First-principles data

At the PBEsol+SOC level, BaNiZnAl2 (I4mm) shows a density of states within about 0.2 eV of the Fermi level of 0.765 states/eV per atom.